PBEsol gives Cl3FNbRb2 (space group Immm) a frequency of the lowest Γ-point optical mode (negative values denote imaginary frequencies) of 38.88 cm^-1.